Simulation summary

With HSE06, we obtain for TaOCl2 (space group No. 12) an ε_s of 24.6.